Computed values

| Formula | Space group | System | experiment | Functional | Remark | Result |
|---|---|---|---|---|---|---|
| ordered CsSn₀.₅Ge₀.₅Br₃ | P4/m | (100) in-plane biaxial strain of +0.8% | - | DFT (PBE) | doubtful: the gap is so narrow that the bands may be inverted | hole mass (harmonic mean over directions) 0.042 m_e |
| AlInGa2S6 | R3 | +1.8% shear strain between [0001] and [1-100] | - | PBE+D3(BJ) | doubtful | hole mass (harmonic mean over directions) 0.643 m_e |
| TiO₂ | P4₂nm | - | TiO2 (anatase, I41/amd): hole mass = 0.8 m_e | rSCAN | - | hole mass (harmonic mean over directions) 2.853 m_e |
| ZrSi₅N₈ | Pm | at the lattice parameters of GeSi₅N₈ | - | GFN1-xTB (tight binding) | - | hole mass (harmonic mean over directions) 2.234 m_e |
| ordered SrZr₀.₅Ti₀.₅O₃ | Pmm2 | - | - | DFT (PBEsol) | doubtful | hole mass (harmonic mean over directions) 1.430 m_e |
| orthorhombic FeS₂ | - | - | - | r2SCAN meta-GGA | - | hole mass (harmonic mean over directions) 0.826 m_e |
| Li₂MnCl₄ | Fmmm | (001) plane strained biaxially by +3%, remaining dimensions unchanged | - | DFT (PBEsol) | doubtful | hole mass (harmonic mean over directions) 3.266 m_e |
| InGaN2 | Cm | -0.5% uniaxial strain along [010] | - | GLLB-SC | - | hole mass (harmonic mean over directions) 0.313 m_e |
| Ba₃HfTi₂O₉ | Amm2 | +2% uniaxial strain parallel to [001] | - | DFT (PBE) | doubtful | hole mass (harmonic mean over directions) 1.716 m_e |
| Li2TaNbS6 | R3 | - | - | DFT (PBEsol) | - | hole mass (harmonic mean over directions) 0.717 m_e |
| YLuTa₂O₈ | P2 | - | - | DFT (PBE) | - | hole mass (harmonic mean over directions) 1.905 m_e |
| MgCrO4 | Cmcm | +1% uniaxial strain along [001] | - | DFT (PBEsol) | - | hole mass (harmonic mean over directions) 2.057 m_e; energy relative to the unstrained cell 0.185 meV/atom; uniaxial stress, positive in tension 0.811 GPa |